HSE06 with r2SCAN's spin-orbit shift predicts that WSi2N4 on SbI3 has a calculated energy gap of SbI3 of 2.416 eV and a calculated energy gap of WSi2N4 of 2.730 eV.